Calculated properties

bare W(110), (cyclopentadienyl)trimethoxohafnium adsorbed on a full inhibitor layer of butanethiol (bound by BuSH → C4H9S* + ½ H2; 6.1 per nm²), less one molecule per cell,, 1.48 nm² cell, gas at 10 Pa
functional: transition-state theory on rev-vdW-DF2//r²SCAN+rVV10
remark: not checked against measurements; the reference layer relaxed to a lower form; with estimated vibrations
common logarithm of the fraction of sites occupied by the intact molecule at equilibrium at 250 °C, disregarding reactions: -9.2

low-cristobalite SiO₂(101) carrying 4.9 single (non-geminal) silanols per nm², tricarbonyl(trimethylenemethane)ruthenium adsorbed on a full inhibitor layer of (dimethylamino)trimethylsilane (bound by SiMe3(NMe2) + H* → SiC3H9* + C2H7N; 2.5 per nm²), surface cell area 1.63 nm², p = 10 Pa
functional: transition-state theory on rev-vdW-DF2//r²SCAN+rVV10
remark: not checked against measurements; with estimated vibrations
common logarithm of the fraction of sites occupied by the intact molecule at equilibrium at 250 °C, disregarding reactions: -10.6

amorphous MoO3 with 4.1 OH per nm² (a model of molybdenum's native oxide), HfCl4 adsorbed on a full inhibitor layer of pyridine (bound by pyridine → C5H4N* + H*; 2.0 per nm²), 1.46 nm² cell, gas at 10 Pa
functional: transition-state theory on optB88-vdW//r²SCAN+rVV10
remark: not checked against measurements; its electronic state is in doubt; one patch of a glass that a learned potential made; with estimated vibrations
common logarithm of the fraction of sites occupied by the intact molecule at equilibrium at 250 °C, disregarding reactions: 0.0

hydroxylated monoclinic HfO2(-111), with 2.3 terminal OH and 2.3 bridging OH per nm², bis(ethylcyclopentadienyl)ruthenium adsorbed on a full inhibitor layer of (dimethylamino)trimethylsilane (bound by SiMe3(NMe2) + H* → SiC3H9* + C2H7N; 3.1 per nm²), less one molecule per cell,, 1.31 nm² cell, gas at 10 Pa
functional: transition-state theory on optB88-vdW//r²SCAN+rVV10
remark: not checked against measurements; the reference layer relaxed to a lower form; with estimated vibrations
common logarithm of the fraction of sites occupied by the intact molecule at equilibrium at 250 °C, disregarding reactions: -7.2

bare Cu(100), HfCl4 adsorbed on a full inhibitor layer of butanethiol (bound by BuSH → C4H9S* + ½ H2; 5.9 per nm²), less one molecule per cell,, 1.01 nm² cell, gas at 10 Pa
functional: transition-state theory on rev-vdW-DF2//r²SCAN+rVV10
remark: not checked against measurements; the adsorbed precursor has a lower state, perhaps behind a barrier; the reference layer relaxed to a lower form; with estimated vibrations
common logarithm of the fraction of sites occupied by the intact molecule at equilibrium at 250 °C, disregarding reactions: -9.7

dimerized Si(100)-(2×1) surface saturated with one H atom per dimer atom, bis(acetylacetonato)dicarbonylruthenium adsorbed, surface cell area 2.36 nm², p = 10 Pa
functional: transition-state theory on r²SCAN+rVV10
remark: not checked against measurements
common logarithm of the fraction of sites occupied by the intact molecule at equilibrium at 250 °C, disregarding reactions: -10.0

pristine Ru(0001), bis(ethylcyclopentadienyl)ruthenium adsorbed on a full inhibitor layer of (dimethylamino)dimethyl(octyl)silane (bound by SiMe2(nOct)(NMe2) → SiC12H28N* + ½ H2; 1.9 per nm²), less one molecule per cell,, surface cell area 1.57 nm², p = 10 Pa
functional: transition-state theory on r²SCAN+rVV10
remark: not checked against measurements; the reference layer relaxed to a lower form; with estimated vibrations
common logarithm of the fraction of sites occupied by the intact molecule at equilibrium at 250 °C, disregarding reactions: -2.1

a-TiO₂ (4.1 OH nm⁻²) holding the O-Ru(C₅H₅)* left by the reaction of bis(cyclopentadienyl)ruthenium with O-H*, which releases cyclopentadiene, H2 adsorbed, surface cell area 1.46 nm², p = 10 Pa
functional: transition-state theory on rev-vdW-DF2//r²SCAN+rVV10
remark: not checked against measurements; includes a rearrangement of the surface; one patch of a glass that a learned potential made
common logarithm of the fraction of sites occupied by the intact molecule at equilibrium at 250 °C, disregarding reactions: -8.0